## diamond cubic Si in Fd-3m, V on Si's site, charge -1, 2 unpaired electrons, no free-carrier scattering, 1e20 defects/cm³
HSE06 (partly with r2SCAN force constants) + T-matrix and Boltzmann transport results
remark: the same calculation in r2SCAN missed its lab check on dopants that give free carriers; leaves out scattering by the defect's spin or reorientation; from a small supercell, whose images affect the defect strongly
lattice thermal conductivity at 300 K (free paths limited by boundaries to 20 nm): 12.9 W/(m K)
lattice thermal conductivity at 300 K (free paths limited by boundaries to 100 nm): 24.8 W/(m K)
lattice thermal conductivity at 300 K (free paths limited by boundaries to 1000 nm): 41.5 W/(m K)

## the gas-phase reaction CuCl(vtms) → CuCl + SiMe3(vinyl), vtms: vinyltrimethylsilane
PBE0-D3(BJ) results
shortest Cu-C distance to the leaving ligand in the reactant: 2.012 Å
longest Cu-C distance to the leaving ligand in the reactant: 2.021 Å
total Wiberg-Mayer bond order to the leaving ligand: 0.63
Bader charge on the leaving ligand in the reactant: 0.06 e
electronic dissociation energy to unrelaxed fragments: 196 kJ/mol

## InP (F-43m) at a substitutional Si doping level of 7.3×10²⁰ cm⁻³ (P-site dopant fraction x = 3.7%), periodically repeated neutral impurity, at the pure host's r2SCAN+rVV10 lattice constants, SOC not included
r²SCAN results
remark: not checked against measurements
number of free holes per dopant: 1

## the aqueous cleavage of the Hf-N bond of Hf(NH2)3-NHHf(NH2)3 (a cluster model of a nitrogen-rich nitride of Hf) by H3PO4, 3 further explicit waters, etchant at 1 mol/L, a path on which the metal first binds the new group
LC-ωPBE-D3(BJ)/SMD//B3LYP-D4 results
remark: this method missed its lab check; includes the metal's uptake of water; the metal may hold too few waters; forms with a further bridge, which can be much lower, were left out
Gibbs energy of the third intermediate relative to the separated reactants (with the bond whole and a new group other than water on the metal, 25 °C): -639.1 kJ/mol
Gibbs energy of the fourth transition state relative to the separated reactants (H transfer, 25 °C): -610.2 kJ/mol
Gibbs energy of the fourth intermediate relative to the separated reactants (with the bond whole and a new group other than water on the metal, 25 °C): -615.8 kJ/mol
Gibbs energy of the fifth transition state relative to the separated reactants (Hf-N breaks, 25 °C): -557.3 kJ/mol
Gibbs energy of the product complex relative to the separated reactants (25 °C): -584.4 kJ/mol

## a-Al₂O₃/a-InGaZn₄O₇ stack, O atom (bonded to 3 Al at 1.80 to 1.90 Å; 1.9 Å from the defect's centre; 3.8 Å into the amorphous Al2O3 from the interface) at an O vacancy (charge +2; 5.1 Å into the amorphous Al2O3 from the interface) in a stack
r2SCAN ΔSCF on HSE06 geometries results
remark: atoms' shifts narrowly missed their lab check; one small model of the interface; includes a wider rearrangement of the stack
core-level O 1s binding-energy shift (relative to the same atom without the defect): 2.00 eV

## SiI₃CH₂CHCH₂* ⟶ SiI₂CH₂CHCH₂* + I* at the Ni-terminated (100) facet of δ-phase Ni₂Si (lattice constants b < a < c)
harmonic transition-state theory on RPBE//rev-vdW-DF2 results
log10 of the forward rate constant in s⁻¹ (200 °C): 7.3
log10 of the forward rate constant in s⁻¹ (300 °C): 8.3
log10 of the forward rate constant in s⁻¹ (400 °C): 8.9
log10 of the backward rate constant in s⁻¹ (300 °C, per site at unit coverages): -9.2
log10 of the reaction probability per collision from the gas (300 °C): -5.4

## polar Pca2₁ phase of ZrO₂ with 6.25 cat.% Ga and 6.25 cat.% Ta, zero stress, single Zr₂₈Ga₂Ta₂O₆₄ SQS, single domain, axis 1 ∥ long axis, axis 3 ∥ P (fluorite reference)
DFT-LDA results
remark: not checked against measurements
piezoelectric constant d33: -3.2 pm/V
piezoelectric constant d31: -2.6 pm/V
piezoelectric constant d32: -3.1 pm/V
piezoelectric constant d15: -3.0 pm/V
piezoelectric constant d24: 11.6 pm/V
piezoelectric constant d33,f of a clamped film (along c): -5.07 pm/V

## baddeleyite-type hafnia, iridium atom occupying a hafnium lattice site (Ir_Hf), total magnetic moment 1 μB for q = -4 and 0 μB for q = -5, metastable configuration at q = -4
r²SCAN results
remark: it has rearranged away from the named sites; one charge is never the lowest (negative U); such energies were too low in their lab check
vertical photoionization energy (electron release from charge -5): 2.00 eV